Computed values

PBEsol at r2SCAN's lattice gives the O_i–Zr_Y complex in cubic yttria (charge -2, C1 symmetry) a d(O–Zr) at the defect of 2.068 angstrom.